DFT results

formula  system  functional  remark  result
chromium–technetium neutral-atom pair in isolation  lowest electronic state found, the interaction energy over the bare nuclei's repulsion  scalar-relativistic r2SCAN  not checked against measurements; r2SCAN's free Tc atom has a configuration that isn't the lowest in CCSD(T)  screening function χ at an internuclear separation of 0.9 Å 0.00998; screening function χ at an internuclear separation of 1 Å 0.00639; screening function χ at an internuclear separation of 1.1 Å 0.00404; screening function χ at an internuclear separation of 1.2 Å 0.00245; screening function χ at an internuclear separation of 1.3 Å 0.00138; screening function χ at an internuclear separation of 1.4 Å 0.000677
lutetium–hafnium neutral-atom pair in isolation  lowest electronic state found, the interaction energy over the bare nuclei's repulsion  scalar-relativistic r2SCAN  not checked against measurements  screening function χ at an internuclear separation of 0.9 Å 0.00522; screening function χ at an internuclear separation of 1 Å 0.00343
an isolated pair of neutral Al and Tl atoms  lowest electronic state found, the interaction energy over the bare nuclei's repulsion  scalar-relativistic r2SCAN  not checked against measurements  screening function χ at an internuclear separation of 0.6 Å 0.0344; screening function χ at an internuclear separation of 0.7 Å 0.0241; screening function χ at an internuclear separation of 0.8 Å 0.0174; screening function χ at an internuclear separation of 0.9 Å 0.0124
helium–indium neutral-atom pair in isolation  lowest electronic state found, the interaction energy over the bare nuclei's repulsion  scalar-relativistic r2SCAN  not checked against measurements  screening function χ at an internuclear separation of 2.2 Å 0.000515; screening function χ at an internuclear separation of 2.4 Å 0.000301; screening function χ at an internuclear separation of 2.6 Å 0.000174; screening function χ at an internuclear separation of 2.8 Å 0.000100
an isolated pair of neutral Be and La atoms  lowest electronic state found, the interaction energy over the bare nuclei's repulsion  scalar-relativistic r2SCAN  not checked against measurements  screening function χ at an internuclear separation of 0.125 Å 0.391; screening function χ at an internuclear separation of 0.15 Å 0.343; screening function χ at an internuclear separation of 0.2 Å 0.266; screening function χ at an internuclear separation of 0.25 Å 0.207; screening function χ at an internuclear separation of 0.3 Å 0.163; screening function χ at an internuclear separation of 0.35 Å 0.133
copper–iridium neutral-atom pair in isolation  lowest electronic state found, the interaction energy over the bare nuclei's repulsion  scalar-relativistic r2SCAN  not checked against measurements; lacks spin-orbit coupling, which matters here  screening function χ at an internuclear separation of 1 Å 0.00483; screening function χ at an internuclear separation of 1.1 Å 0.00325; screening function χ at an internuclear separation of 1.2 Å 0.00217; screening function χ at an internuclear separation of 1.3 Å 0.00143; screening function χ at an internuclear separation of 1.4 Å 0.000928; screening function χ at an internuclear separation of 1.5 Å 0.000583
zirconium–antimony neutral-atom pair in isolation  lowest electronic state found, the interaction energy over the bare nuclei's repulsion  scalar-relativistic r2SCAN  not checked against measurements  screening function χ at an internuclear separation of 0.8 Å 0.0164; screening function χ at an internuclear separation of 0.9 Å 0.0115; screening function χ at an internuclear separation of 1 Å 0.00830
an isolated pair of neutral Co and Re atoms  lowest electronic state found, the interaction energy over the bare nuclei's repulsion  scalar-relativistic r2SCAN  not checked against measurements; r2SCAN's free Co atom has a configuration that isn't the lowest in CCSD(T); lacks spin-orbit coupling, which matters here  screening function χ at an internuclear separation of 1 Å 0.00452; screening function χ at an internuclear separation of 1.1 Å 0.00292; screening function χ at an internuclear separation of 1.2 Å 0.00184; screening function χ at an internuclear separation of 1.3 Å 0.00113; screening function χ at an internuclear separation of 1.4 Å 0.000667; screening function χ at an internuclear separation of 1.5 Å 0.000372
an isolated pair of neutral H and Bi atoms  lowest electronic state found, the interaction energy over the bare nuclei's repulsion  scalar-relativistic r2SCAN  not checked against measurements; lacks spin-orbit coupling, which matters here  screening function χ at an internuclear separation of 1.1 Å 0.00587; screening function χ at an internuclear separation of 1.2 Å 0.00292; screening function χ at an internuclear separation of 1.3 Å 0.000715; screening function χ at an internuclear separation of 1.4 Å -0.000904; screening function χ at an internuclear separation of 1.5 Å -0.00206
zinc–iridium neutral-atom pair in isolation  lowest electronic state found, the interaction energy over the bare nuclei's repulsion  scalar-relativistic r2SCAN  not checked against measurements; lacks spin-orbit coupling, which matters here  screening function χ at an internuclear separation of 1.6 Å 0.000469; screening function χ at an internuclear separation of 1.8 Å 0.000141; screening function χ at an internuclear separation of 2 Å -7.15e-06; screening function χ at an internuclear separation of 2.2 Å -7.82e-05
vanadium–indium neutral-atom pair in isolation  lowest electronic state found, the interaction energy over the bare nuclei's repulsion  scalar-relativistic r2SCAN  not checked against measurements  screening function χ at an internuclear separation of 0.25 Å 0.177; screening function χ at an internuclear separation of 0.3 Å 0.137; screening function χ at an internuclear separation of 0.35 Å 0.107; screening function χ at an internuclear separation of 0.4 Å 0.0859; screening function χ at an internuclear separation of 0.45 Å 0.0698; screening function χ at an internuclear separation of 0.5 Å 0.0576
an isolated pair of neutral Cl and Te atoms  lowest electronic state found, the interaction energy over the bare nuclei's repulsion  scalar-relativistic r2SCAN  not checked against measurements  screening function χ at an internuclear separation of 0.6 Å 0.0446; screening function χ at an internuclear separation of 0.7 Å 0.0311; screening function χ at an internuclear separation of 0.8 Å 0.0221; screening function χ at an internuclear separation of 0.9 Å 0.0163; screening function χ at an internuclear separation of 1 Å 0.0122; screening function χ at an internuclear separation of 1.1 Å 0.00910
oxygen–tantalum neutral-atom pair in isolation  lowest electronic state found, the interaction energy over the bare nuclei's repulsion  scalar-relativistic r2SCAN  not checked against measurements  screening function χ at an internuclear separation of 0.5 Å 0.0508; screening function χ at an internuclear separation of 0.6 Å 0.0332; screening function χ at an internuclear separation of 0.7 Å 0.0214
sodium–phosphorus neutral-atom pair in isolation  lowest electronic state found, the interaction energy over the bare nuclei's repulsion  scalar-relativistic r2SCAN  not checked against measurements  screening function χ at an internuclear separation of 0.1 Å 0.513; screening function χ at an internuclear separation of 0.125 Å 0.451; screening function χ at an internuclear separation of 0.15 Å 0.399; screening function χ at an internuclear separation of 0.2 Å 0.315; screening function χ at an internuclear separation of 0.25 Å 0.248; screening function χ at an internuclear separation of 0.3 Å 0.198
an isolated pair of neutral Zn and Ge atoms  lowest electronic state found, the interaction energy over the bare nuclei's repulsion  scalar-relativistic r2SCAN  not checked against measurements  screening function χ at an internuclear separation of 0.6 Å 0.0362; screening function χ at an internuclear separation of 0.7 Å 0.0245; screening function χ at an internuclear separation of 0.8 Å 0.0168; screening function χ at an internuclear separation of 0.9 Å 0.0111; screening function χ at an internuclear separation of 1 Å 0.00733; screening function χ at an internuclear separation of 1.1 Å 0.00494
homonuclear pair of neutral platinum atoms in isolation  lowest electronic state found, the interaction energy over the bare nuclei's repulsion  scalar-relativistic r2SCAN  not checked against measurements; lacks spin-orbit coupling, which matters here  screening function χ at an internuclear separation of 1.2 Å 0.00173; screening function χ at an internuclear separation of 1.3 Å 0.00118; screening function χ at an internuclear separation of 1.4 Å 0.000776; screening function χ at an internuclear separation of 1.5 Å 0.000493; screening function χ at an internuclear separation of 1.6 Å 0.000295; screening function χ at an internuclear separation of 1.8 Å 6.14e-05
an isolated pair of neutral As and Rb atoms  lowest electronic state found, the interaction energy over the bare nuclei's repulsion  scalar-relativistic r2SCAN  not checked against measurements  screening function χ at an internuclear separation of 2.2 Å 0.000190; screening function χ at an internuclear separation of 2.4 Å 2.45e-05; screening function χ at an internuclear separation of 2.6 Å -8.61e-05; screening function χ at an internuclear separation of 2.8 Å -0.000148
molybdenum–barium neutral-atom pair in isolation  lowest electronic state found, the interaction energy over the bare nuclei's repulsion  scalar-relativistic r2SCAN  not checked against measurements  screening function χ at an internuclear separation of 0.35 Å 0.0909; screening function χ at an internuclear separation of 0.4 Å 0.0716; screening function χ at an internuclear separation of 0.45 Å 0.0580; screening function χ at an internuclear separation of 0.5 Å 0.0478; screening function χ at an internuclear separation of 0.6 Å 0.0327; screening function χ at an internuclear separation of 0.7 Å 0.0221
lithium–gallium neutral-atom pair in isolation  lowest electronic state found, the interaction energy over the bare nuclei's repulsion  scalar-relativistic r2SCAN  not checked against measurements  screening function χ at an internuclear separation of 0.07 Å 0.591; screening function χ at an internuclear separation of 0.1 Å 0.495; screening function χ at an internuclear separation of 0.125 Å 0.431; screening function χ at an internuclear separation of 0.15 Å 0.377; screening function χ at an internuclear separation of 0.2 Å 0.287; screening function χ at an internuclear separation of 0.25 Å 0.220
an isolated pair of neutral Kr and Ir atoms  lowest electronic state found, the interaction energy over the bare nuclei's repulsion  scalar-relativistic r2SCAN  not checked against measurements  screening function χ at an internuclear separation of 0.8 Å 0.0118; screening function χ at an internuclear separation of 0.9 Å 0.00821; screening function χ at an internuclear separation of 1 Å 0.00570
an isolated pair of neutral Co and As atoms  lowest electronic state found, the interaction energy over the bare nuclei's repulsion  scalar-relativistic r2SCAN  not checked against measurements; r2SCAN's free Co atom has a configuration that isn't the lowest in CCSD(T)  screening function χ at an internuclear separation of 0.9 Å 0.0115; screening function χ at an internuclear separation of 1 Å 0.00758; screening function χ at an internuclear separation of 1.1 Å 0.00503; screening function χ at an internuclear separation of 1.2 Å 0.00332; screening function χ at an internuclear separation of 1.3 Å 0.00213; screening function χ at an internuclear separation of 1.4 Å 0.00130
an isolated pair of neutral V and Pd atoms  lowest electronic state found, the interaction energy over the bare nuclei's repulsion  scalar-relativistic r2SCAN  not checked against measurements  screening function χ at an internuclear separation of 0.25 Å 0.177; screening function χ at an internuclear separation of 0.3 Å 0.139; screening function χ at an internuclear separation of 0.35 Å 0.109; screening function χ at an internuclear separation of 0.4 Å 0.0867; screening function χ at an internuclear separation of 0.45 Å 0.0701; screening function χ at an internuclear separation of 0.5 Å 0.0574
titanium–iodine neutral-atom pair in isolation  lowest electronic state found, the interaction energy over the bare nuclei's repulsion  scalar-relativistic r2SCAN  not checked against measurements  screening function χ at an internuclear separation of 0.25 Å 0.175; screening function χ at an internuclear separation of 0.3 Å 0.135; screening function χ at an internuclear separation of 0.35 Å 0.106; screening function χ at an internuclear separation of 0.4 Å 0.0856; screening function χ at an internuclear separation of 0.45 Å 0.0700; screening function χ at an internuclear separation of 0.5 Å 0.0577